Task: estimate the HSE06 hybrid DFT result for NaLiSiO3 [Cc].
Answer: volume per atom 11.2 Å3/atom

Q: What does HSE06 hybrid DFT give for SrAgSeF [No. 129]?
A: The enthalpy of formation is -2.18 eV/atom.

Q: What does r2SCAN+D4 give for SbBO3 [Cc]?
A: The enthalpy of formation is -1.97 eV/atom.

Q: What does r2SCAN+rVV10 give for Rb3Mo7S14F3 [No. 146] (without spin polarization)?
A: The modulus of rigidity is 17.3 GPa and the Young's modulus is 45 GPa.

Q: What does r2SCAN meta-GGA give for FeBe4Al [F-43m]?
A: The volume per atom is 9.1 Å3/atom.

Q: What does r2SCAN+rVV10 give for Na2MgSiS4 [No. 7]?
A: The calculated band-gap energy is 3.87 eV.

Task: estimate the r2SCAN meta-GGA result for AlPO4 [No. 114].
Answer: enthalpy of formation -2.83 eV/atom
In the lab, AlPO4 (berlinite, P3121) shows a formation enthalpy of -1733.4 kJ/mol, or -2.9942 eV/atom (298.15 K).

Q: What does r2SCAN+rVV10 give for SrHf2O4F2 [Pbcn]?
A: The total magnetic moment per atom is 0.00 μB/atom.

Q: What does DFT (PBE) give for Gd2ScCu intermetallic [No. 139]?
A: The enthalpy of formation is 0.11 eV/atom.

Q: What does r2SCAN+rVV10 give for Bi2TiO5 [I4mm]?
A: The total magnetic moment per atom is 0.00 μB/atom.

Task: estimate the HSE06 hybrid DFT result for the cesium cobalt iron oxide Cs3CoFe3O8 [No. 1].
Answer: HSE06 band gap 2.64 eV

Task: estimate the DFT (PBE) result for KCrGeTe3 [P-31m].
Answer: volume per atom 32.9 Å3/atom

Q: What does rev-vdW-DF2 give for AcCl2F [No. 194]?
A: The total magnetic moment per atom is 0.00 μB/atom.

Task: estimate the r2SCAN meta-GGA result for the calcium iron germanide CaFe2Ge2 [No. 139].
Answer: volume per atom 17.0 Å3/atom

Task: estimate the r2SCAN meta-GGA result for the magnesium nickel oxide MgNiO2 [No. 227].
Answer: density ρ 5.21 g/cm3, E_compound − E_competing phases 24 meV per atom and E_coh 5.07 eV/atom

Task: estimate the r2SCAN meta-GGA result for Rb2OsO3 [P63/m].
Answer: maximum local moment m_max 0.70 μB, μ0M 0.00 T and energy of the lowest non-ferromagnetic order relative to the ferromagnetic state -1 meV per magnetic atom

Task: estimate the r2SCAN meta-GGA result for the europium iridium boride EuIr6B4 [No. 191].
Answer: volume per atom 14.2 Å3/atom

Q: What does r2SCAN meta-GGA give for the erbium aluminum silicide Er2AlSi2 [No. 71]?
A: The enthalpy of formation is -0.77 eV/atom.

Q: What does r2SCAN meta-GGA give for the silver cobalt fluoride Ag3Co2F10 [No. 2]?
A: The volume per atom is 13.5 Å3/atom.

Q: What does r2SCAN meta-GGA give for Cs2ZnSn intermetallic [No. 51]?
A: The density ρ is 3.45 g/cm3, the E_compound − E_competing phases is 118 meV per atom and the E_coh is 1.66 eV/atom.

Q: What does DD-RSH-CAM with spin-orbit coupling give for In2BrCl [No. 38]?
A: The offset of the lowest direct gap above the band gap calculated with DD-RSH-CAM is 0.40 eV.

Task: estimate the r2SCAN meta-GGA result for Cs3Er2F9 [R3m] (remark: 4f moments left out).
Answer: total magnetic moment per atom 0.00 μB/atom

Task: estimate the r2SCAN meta-GGA result for U5N4S [P63/mmc] (remark: the magnetic order is undecided).
Answer: total magnetic moment per atom 0.29 μB/atom

Task: estimate the r2SCAN meta-GGA result for PdPb7 intermetallic [No. 87].
Answer: calculated band-gap energy 0.00 eV